DFT results

| Formula | Space group | Case | Method | Remark | Most stable charge state at the dislocation core with the Fermi level at mid-gap [e] | Stable q (bulk site, E$_F$ − E$_V$ = E$_g$/2) [e] | Charge transition level ε(+1/0) at the dislocation core, relative to the bulk VBM [eV] | Charge transition level ε(0/-1) at the dislocation core, relative to the bulk VBM [eV] | Charge transition level ε(-1/-2) at the dislocation core, relative to the bulk VBM [eV] | Bulk defect level (+1/0) above E$_v$ [eV] |
|---|---|---|---|---|---|---|---|---|---|---|
| carbon (C) | Fd-3m, No. 227 | Co substituting for C at the 30° Shockley partial, Burgers vector 1/6⟨112⟩, line along ⟨110⟩, glide plane (111), core structure: glide set, with its core atoms paired along the line, one defect per 10.1 Å of line | HSE06 on r²SCAN geometries | not checked against measurements | -1 | 0.00 | 0.84 | 2.50 | 4.81 | 1.86 |